First-principles data

formula & case & theory & remark & result \\
\hline
sixth intermediate in the aqueous cleavage of the Si-N bond of Si(NH2)2F-NHSiH3 (a cluster model of silicon nitride) by F⁻ & 6 further explicit waters, etchant at 1 mol/L, associative path; at this point: adduct & B3LYP-D4/C-PCM & - & Si–N distance to the leaving group 1.830 Å; interatomic distance between Si and O in the new bond 1.669 Å; angle θ between the newly formed bond and the bond to the leaving group (LG) 96 degrees \\
zinc blende Si$_{0.5}$Ge$_{0.5}$ & substitutional Cu on the Si site, ordered alloy, lowest-energy configuration for each charge state & r²SCAN & the spin is unsure; not checked against measurements & (−1/−2) charge transition level above the VBM 0.56 eV; pressure dependence of the (-1/-2) level above E$_V$, d(E$_T$ − E$_V$)/dP 8 meV/GPa; shift per unit pressure of the (-1/-2) trap depth measured from the conduction band edge, E$_C$ − E$_T$ -25 meV/GPa \\
O at the 52.2° Σ75 (3 -4 0)/(2 -11 10) asymmetric GB in bcc Mo & putative ground state, 2.69 solutes/nm² & LAK + Landauer transport & the same calculation in r2SCAN missed its lab check on pure metals' clean boundaries; the solute changed the boundary's structure & solute-induced increase in specific grain boundary resistance 0.123 fΩ m²; specific resistance (resistance × area) 1.12 fΩ m²; R̄ (incident from (3 -4 0) grain) 56.4 %; R̄ (incident from (2 -11 10) grain) 55.7 %; Landauer conductance per unit area 0.4994 ×10¹⁵ S/m² \\
H-transfer step from adsorbed SiH$_2$I to the Cu(111) surface, SiH$_2$I* → SiHI* + H* & - & harmonic transition-state theory on RPBE//rev-vdW-DF2 & - & lg(k$_{fwd}$/s⁻¹) at 200 °C 7.3; lg(k$_{fwd}$/s⁻¹) at 300 °C 8.1; lg(k$_{fwd}$/s⁻¹) at 400 °C 8.7; base-10 logarithm of the per-site reverse rate constant in s⁻¹ at 300 °C and unit coverages 10.1 \\
polar orthorhombic (Pca21) ZrO2 with La on 3.12% of the cation sites, Ga on 3.12% of the cation sites and compensating vacancies on 1.56% of the O sites & stress-free, one quasi-random Zr30LaGaO63 cell, single domain, axis 1 the long one and 3 along the polarization as counted from fluorite & LDA & not checked against measurements & elastic constant C$_{11}$ 363 GPa; elastic constant C$_{22}$ 342 GPa; elastic constant C$_{33}$ 329 GPa; elastic constant C$_{23}$ 109 GPa; elastic constant C$_{13}$ 111 GPa; elastic constant C$_{12}$ 146 GPa \\
GaAs & interstitial H, charge 0, spin 1/2, about C3v symmetry, nucleus: As with 1 H at 1.71 Å and 3 Ga at 2.42 Å, with the most spin & HSE06 & this charge is never the stable one; the isotropic part lacks core polarization; in a test radical the isotropic part was over 25% off the all-electron value & arsenic-75 hyperfine tensor eigenvalue with the smallest absolute value 99.1 MHz; intermediate-magnitude principal value of the ⁷⁵As hyperfine tensor 99.1 MHz; ⁷⁵As hyperfine principal component A$_{zz}$ (largest in magnitude) 496 MHz \\
P/δ-Ni$_2$Si(100), Ni-terminated, axes b < a < c & supercell area of 1.05 nm² & rev-vdW-DF2 & - & WF at 15.3 per nm² 4.58 eV; mean Bader charge per adsorbate at 15.3 per nm² -0.12 e \\
(111) face of silicon with one hydrogen atom chemisorbed on every outermost atom & reaction Si-H* + AlCl3 → Si-AlCl2* + HCl (ligand exchange on a hydrogen-ended surface), cell area 1.15 nm² & transition-state theory on rev-vdW-DF2//r2SCAN+rVV10 & not checked against measurements & common logarithm of the reaction rate in s⁻¹ per open site under 1 Torr of reactant gas at 100 °C -9.1; common logarithm of the reaction rate in s⁻¹ per open site under 1 Torr of reactant gas at 200 °C -6.8; common logarithm of the reaction rate in s⁻¹ per open site under 1 Torr of reactant gas at 300 °C -5.2; common logarithm of the reaction rate in s⁻¹ per open site under 1 Torr of reactant gas at 400 °C -4.1; log10(k/s⁻¹) from the adsorbed state at 100 °C -6.1; log10(k/s⁻¹) from the adsorbed state at 200 °C -2.1 \\